DFT results

Compound & Symmetry & Case & Theory & Remark & Result \\
\hline
bare W(110) & - & band of the twist of CH2 bonded to C and Ru (mixed with the rock of CH2 bonded to C and Ru; 2 modes per cell) at the reacting site after the step Ru(dmbd)(CO)3 → Ru(dmbd)(CO)2* + CO* (dmbd = 2,3-dimethylbutadiene), 1.1 nm² cell & r2SCAN+rVV10 & the product may have lower forms & band composition (share of the assigned motion) 60 % \\
boron nitride & F-43m, #216 & Zn incorporated on the B sublattice, charge 0, spin 1/2, about C3v symmetry, nucleus: B with 4 N at 1.56 to 1.57 Å, 2.78 Å from the atom with the most spin, mean of 3 alike & r2SCAN on HSE06 geometries & - & ¹¹B quadrupolar coupling constant C$_{Q}$ -0.10 MHz; atomic spin population (Voronoi partitioning) -0.003 electrons \\
gas-phase protolysis Ti(N(CH3)2)2Cl2 + N2H4 → Ti(N(CH3)2)(NH2NH)Cl2 + HN(CH3)2 & - & - & transition-state theory with Eckart tunneling on PW6B95-D3(BJ)//ωB97X-D3(BJ) & the same calculation in ωB97M-V missed its lab check on rates & log10 of the bimolecular rate constant in cm³/(molecule·s) at 100 °C (high-pressure limit) -19.1; log10 of the bimolecular rate constant in cm³/(molecule·s) at 200 °C (high-pressure limit) -18.5; log10 of the bimolecular rate constant in cm³/(molecule·s) at 300 °C (high-pressure limit) -18.0; log10 of the bimolecular rate constant in cm³/(molecule·s) at 400 °C (high-pressure limit) -17.6 \\
CH$_{3}$CCH* on Al-terminated Ni$_{2}$Al$_{3}$(10-11) & - & - & r2SCAN+rVV10//rev-vdW-DF2 & the same calculation in rev-vdW-DF2 missed its lab check & E$_{ads}$ (negative if bound) -2.80 eV; formation energy w.r.t. CH$_{4}$(g) + H$_{2}$(g) 2.51 eV \\
ScAl & Pm-3m, #221 & suspended 1.36 nm diameter [110]-oriented nanowire, 36 atoms/cell, cell formula Al$_{18}$Sc$_{18}$ & RPBE on rescaled r2SCAN geometries & not checked against measurements & E − E$_{bulk}$ per atom at 0 K 0.497 eV per atom; excess energy normalized by the nominal surface area at 0 K 1.38 J m⁻² \\
zinc-blende SiGe & - & Pt incorporated on the Si sublattice, an ordered alloy, charge +1, spin 1/2, about C3v symmetry, nucleus: Pt with 4 Ge at 2.42 to 2.43 Å, part of the defect and with the most spin & DD-PBE0 on HSE06 geometries & transition-metal guests' couplings missed their lab check; sensitive to the k-mesh; much of the isotropic part may be the PAW potential's error; the orbital term is left out, and may be large & isotropic ¹⁹⁵Pt hyperfine coupling constant A$_{iso}$ -141 MHz \\
m-hafnium oxide & - & Sc incorporated on the Hf sublattice adjacent to Zr incorporated on the Hf sublattice, charge 0, spin 1/2, about C1 symmetry, nucleus: Sc with 7 O at 2.06 to 2.33 Å, part of the defect, 2.19 Å from the atom with the most spin & DD-PBE0 on HSE06 geometries & - & atomic spin population (Voronoi partitioning) -0.009 electrons \\
GaMe3 adsorbed on α-cristobalite SiO2(101) with 4.9 Cl per nm² & - & adsorbed without dissociation, 0.61/nm² & rev-vdW-DF2//r2SCAN+rVV10 & not checked against measurements; at best metastable, as a reacted form is lower in r2SCAN+rVV10 & adsorption energy E$_{ads}$ (negative = exothermic) -0.31 eV \\